Computed values

Crystal  Symmetry  Case  Method  Remark  Result
trigonal SrFeCr2O8  P-3m1, trigonal  Sr_i^0 center, 36-atom cell  r²SCAN+rVV10  doubtful  density of states N(E) averaged over approximately EF ± 0.4 eV 0.284 states/eV per atom; spin polarization near the Fermi level -99.65 %; total spin magnetic moment of the cell 10 Bohr magnetons; maximum atom-resolved spin moment 3.738 Bohr magnetons
monoclinic Sn2SiGe2  Cm, monoclinic  P_Ge center (next to 1 Ge, 1 Si and 2 Sn), 12.5% P  TM  -  density of states N(E) averaged over approximately EF ± 0.4 eV 0.251 states/eV per atom
tetragonal SrPd2GeP  I4mm, tetragonal  Pt_Pd center, 1 in 10  HSE06  -  density of states N(E) averaged over approximately EF ± 0.4 eV 0.344 states/eV per atom
AgCu6In  P-6m2  Pd substituting for Cu (site 1 of 2), 1 in 18  r²SCAN+D3(BJ)  -  density of states N(E) averaged over approximately EF ± 0.4 eV 0.263 states/eV per atom